PbSi2Ge3 in P3m1, (11-20) surface, 8.3 Å film
functional: PET-OMat-S (machine-learned potential)
surface energy σ: 0.69 J/m2

In₆Ga₂As₇N in #6
functional: PET-MAD-S 1.6 (machine-learned potential)
E_form: -0.25 eV/atom

pyrite-type ZnSe2 in Pa-3, (110) surface, 4.4 Å film
functional: PBEsol
E_vac − E_CBM: 4.30 eV

YTaMo₃W in #160
functional: r²SCAN
density of electronic states g(E) within roughly 0.4 eV on either side of the Fermi level: 0.514 states/eV per atom

hcp Ru in P63/mmc, (11-20) surface, 9.5 Å film
functional: PBE
average nearest-neighbor distance ⟨dNN⟩: 2.615 Å
slab thickness d between the centres of the outermost atoms: 7.972 Å
smallest interatomic separation: 2.608 Å

HfZr₂Ti₃N₆ in #1
functional: PBEsol
density of electronic states g(E) within roughly 0.4 eV on either side of the Fermi level: 0.388 states/eV per atom

Ga2AlBi3 in I-4m2, (100) surface, 4.5 Å film
functional: PBEsol
E_vac − E_CBM: 3.83 eV

Sb₄SeTe₅ in #2, Bi on the Sb site (next to 2 Se and 4 Te), 1 in 12
functional: PBE
remark: doubtful: it includes the strain energy of another functional's geometry
ΔE_sub: -0.30 eV

NiAl (101̄0) in #166, 4.7 Å film
functional: PBE
density of electronic states g(E) within roughly 0.2 eV on either side of the Fermi level: 0.624 states/eV per atom

SnSi₃O₈ in #3
functional: PBEsol
E_form: -2.40 eV/atom

InGa₂PAs₂ (112̄0) in #156, 6.1 Å film
functional: r²SCAN
remark: doubtful: it includes the strain energy of another functional's geometry
surface energy σ: 0.69 J/m2

Ge₃Si₃N₈ in #174, neutral Si monovacancy, 28-atom cell
functional: PBE+D3(BJ)
remark: doubtful: the moment doesn't fit the electron count, so bands are partly filled on this k-mesh
net μ_spin per cell: 3.645 μ_B
largest on-site spin moment: 0.849 μ_B